DFT results

| Formula | Space group | Functional | E_f [eV/atom] |
|---|---|---|---|
| NdAuCd | P63/mmc | MACE-MPA-0 (machine-learned potential) | -0.59 |